First-principles data

PBEsol on rescaled r2SCAN geometries run on TiAlN2 (I41/amd, No. 141), V_N–Br complex (remark: not checked against measurements; the small cell strains the interstitial, raising its energy) finished: common logarithm of the vacancy content per matrix atom that puts half of the Br in Br–vacancy complexes at 100 °C = -79.1, common logarithm of the vacancy content per matrix atom that puts half of the Br in Br–vacancy complexes at 400 °C = -43.7, common logarithm of the vacancy content per matrix atom that puts half of the Br in Br–vacancy complexes at 800 °C = -27.3